DFT results

Formula, Symmetry, Case, Method, Remark, Result
TaNb7, I4/mmm, -, HSE06, -, mean density of states in a window of roughly ±0.2 eV centred on EF 1.174 states/eV per atom; GH 27.66 GPa; isotropic Young's modulus in the Voigt–Reuss–Hill (VRH) scheme 79.05 GPa; C11 215.1 GPa; C12 196.1 GPa; C13 145.2 GPa
Pt5Co2Sn, I4/mmm, -, r2SCAN, -, mean density of states in a window of roughly ±0.2 eV centred on EF 0.654 states/eV per atom; near-EF spin polarization -31.25 %; GH 61.40 GPa; isotropic Young's modulus in the Voigt–Reuss–Hill (VRH) scheme 167.9 GPa; C11 279.0 GPa; C12 202.2 GPa
rock-salt HgO, Fm-3m, -, r2SCAN, -, mean density of states in a window of roughly ±0.2 eV centred on EF 0.375 states/eV per atom; mean magnitude of the group velocity on the Fermi surface 3.023 10⁵ m/s
LaY4, Cmmm, -, PBEsol, -, mean density of states in a window of roughly ±0.2 eV centred on EF 1.592 states/eV per atom; GH 24.17 GPa; isotropic Young's modulus in the Voigt–Reuss–Hill (VRH) scheme 59.83 GPa; energy difference ΔE with respect to the R-3m phase 16.77 meV atom⁻¹; isotropic Poisson ratio (VRH) 0.238; longitudinal sound velocity vl (polycrystalline) 3.684 km s⁻¹
CO2, Fm-3m, -, TPSS, -, mean density of states in a window of roughly ±0.2 eV centred on EF 0.754 states/eV per atom; mean magnitude of the group velocity on the Fermi surface 3.807 10⁵ m/s; energy difference ΔE with respect to the Cc phase 3014 meV atom⁻¹
Mg2Al, P21/m, -, revTPSS, -, mean density of states in a window of roughly ±0.2 eV centred on EF 0.447 states/eV per atom; energy difference ΔE with respect to the C2/c phase 8.00 meV atom⁻¹
Al4NPSb2, R3m, -, revTPSS, -, mean density of states in a window of roughly ±0.2 eV centred on EF 0.130 states/eV per atom
rutile RuO2, -, -3% isotropic strain within the (001) plane, rev-vdW-DF2, -, mean density of states in a window of roughly ±0.2 eV centred on EF 0.531 states/eV per atom
Ni3HgAl2, P4/mmm, -, LDA, -, mean density of states in a window of roughly ±0.2 eV centred on EF 0.458 states/eV per atom
MoPt3, Pmmm, -, r2SCAN, -, mean density of states in a window of roughly ±0.2 eV centred on EF 0.666 states/eV per atom; mean magnitude of the group velocity on the Fermi surface 5.693 10⁵ m/s; GH 131.9 GPa; isotropic Young's modulus in the Voigt–Reuss–Hill (VRH) scheme 343.0 GPa; energy difference ΔE with respect to the Pmmn phase 27.36 meV atom⁻¹; isotropic Poisson ratio (VRH) 0.300
In3Al2P5, C2/m, +1.2% isotropic strain within the (001) plane, r2SCAN, -, mean density of states in a window of roughly ±0.2 eV centred on EF 0.420 states/eV per atom; energy relative to the unstrained structure 2.905 meV atom⁻¹; average in-plane stress (tensile positive) 1.966 GPa
Nb3In, Pm-3n, -, WC, -, mean density of states in a window of roughly ±0.2 eV centred on EF 1.613 states/eV per atom
MnPt2Al, Cmmm, +3% isotropic strain within the (010) plane, LDA (VWN), not the ground state, mean density of states in a window of roughly ±0.2 eV centred on EF 0.599 states/eV per atom; mean magnitude of the group velocity on the Fermi surface 3.969 10⁵ m/s; near-EF spin polarization -16.82 %; highest spin moment of any atom 3.636 μ_B
VFePdNi, P2/m, lattice parameters set to MnFePdNi values, TM, doubtful, mean density of states in a window of roughly ±0.2 eV centred on EF 0.936 states/eV per atom; mean magnitude of the group velocity on the Fermi surface 2.770 10⁵ m/s; near-EF spin polarization -11.19 %; highest spin moment of any atom 2.698 μ_B
PdAg2Se, Cmcm, -2.25% biaxial strain in the (001) plane, HSE06, -, mean density of states in a window of roughly ±0.2 eV centred on EF 0.086 states/eV per atom
HfZr2STe5, Cm, +0.5% biaxial strain in the (001) plane, LDA, -, mean density of states in a window of roughly ±0.2 eV centred on EF 0.243 states/eV per atom
Mg2TiAu2Ga2, R-3m, -, r2SCAN, -, mean density of states in a window of roughly ±0.2 eV centred on EF 0.496 states/eV per atom
In3AuAl3Ge2, P-62m, "(10-10) in-plane biaxial strain of +2.4%, no out-of-plane cell relaxation", LDA, -, mean density of states in a window of roughly ±0.2 eV centred on EF 0.415 states/eV per atom
Fe4Pt3Mn, Pmmm, -, PBEsol, -, mean density of states in a window of roughly ±0.2 eV centred on EF 1.009 states/eV per atom; near-EF spin polarization -24.18 %; GH 72.94 GPa; isotropic Young's modulus in the Voigt–Reuss–Hill (VRH) scheme 193.0 GPa; highest spin moment of any atom 3.112 μ_B; isotropic Poisson ratio (VRH) 0.323
Tl2WBr6, Fm-3m, -2% biaxial strain in the (111) plane, r2SCAN+SOC, -, mean density of states in a window of roughly ±0.2 eV centred on EF 0.947 states/eV per atom; energy relative to the unstrained structure 3.199 meV atom⁻¹; average in-plane stress (tensile positive) -0.909 GPa
Sc4AsS4, C2/m, -, LDA, -, mean density of states in a window of roughly ±0.2 eV centred on EF 0.239 states/eV per atom
Zr3VAu2, Cm, -, PBEsol, -, mean density of states in a window of roughly ±0.2 eV centred on EF 0.887 states/eV per atom
Fe3NiSi4, R3, at 5 gigapascals, LAK, -, mean density of states in a window of roughly ±0.2 eV centred on EF 0.297 states/eV per atom; near-EF spin polarization -56.74 %; highest spin moment of any atom 0.820 μ_B
ZrHfSi, I4/mmm, -, TM, -, mean density of states in a window of roughly ±0.2 eV centred on EF 0.630 states/eV per atom